First-principles data

Compound & Symmetry & Theory & Formation energy [eV/atom] \\
\hline
Mn3Cu4Ge2 & P-62m & r²SCAN & -0.07 \\